DFT results

Lu3SnB in Pm-3m
functional: r²SCAN
shear modulus: 66.1 GPa
Young's modulus: 154 GPa

triclinic ScMg<sub>2</sub>Si<sub>2</sub> in P-1
functional: r²SCAN
net magnetic moment: 0.00 μB per atom